Calculations on LiAsF6 [R-3] with r2SCAN+rVV10 yield a mass per unit volume of 3.70 g/cc, an energy relative to the most stable decomposition products of -141 meV atom⁻¹ and an atomization energy per atom of 3.88 eV atom⁻¹.